orthorhombic AlB3N4 (#44), at 1 gigapascals by GFN1-xTB (tight binding) (remark: doubtful) → hole mass (harmonic mean over directions) 1.333 m_e
monoclinic InGa3O6 (#8), uniaxial strain ∥ [100]: -1% by GLLB-SC (remark: doubtful) → hole mass (harmonic mean over directions) 3.987 m_e
trigonal La2YLuO6 (#156), (0001) plane strained biaxially by -0.75% by GGA-PBE (remark: doubtful) → hole mass (harmonic mean over directions) 1.270 m_e
triclinic SnSi2GeO8 (#2) by r²SCAN → hole mass (harmonic mean over directions) 1.366 m_e
Ba2BiNbO6 (Amm2) by r²SCAN → hole mass (harmonic mean over directions) 0.252 m_e
rhombohedral Mg2CdZn2O5 (#160), (10-10) plane strained biaxially by +0.75% by DFT-LDA → hole mass (harmonic mean over directions) 0.530 m_e, energy relative to the unstrained cell 0.786 meV/atom, mean in-plane stress, positive in tension 1.375 GPa
HgBe3S2Se2 (Pmm2), +2% biaxial strain in the (010) plane, other dimensions held by GGA-PBEsol → hole mass (harmonic mean over directions) 0.645 m_e, energy relative to the unstrained cell 7.800 meV/atom, mean in-plane stress, positive in tension 3.532 GPa
cubic Cs2PbGeI6 (#225), (001) plane strained biaxially by +1% by GGA-PBEsol → hole mass (harmonic mean over directions) 0.080 m_e, energy relative to the unstrained cell 1.345 meV/atom, mean in-plane stress, positive in tension 0.476 GPa
cubic RbKMg2F6 (#225) by PW91 (remark: doubtful) → hole mass (harmonic mean over directions) 2.512 m_e
trigonal Cd3Zn3S5Se (#156) by DFT-LDA → hole mass (harmonic mean over directions) 0.378 m_e
Bi3AsSe6, sheet, +2.4% uniaxial strain along a shortest lattice vector by GGA-PBE (remark: doubtful) → hole mass (harmonic mean over directions) 1.471 m_e
orthorhombic ZnCdSeTe (#25), uniaxial strain ∥ [010]: +2% by GGA-PBEsol → hole mass (harmonic mean over directions) 0.150 m_e, energy relative to the unstrained cell 1.790 meV/atom, uniaxial stress, positive in tension 1.071 GPa